| Formula | Space group | Case | Method | E_vac − E_F [eV] |
|---|---|---|---|---|
| HoPt | Cmcm | (010) surface | r2SCAN | 3.09 |
| orthorhombic Ti2HfN2(0 1 1) | Immm | - | r2SCAN | 3.67 |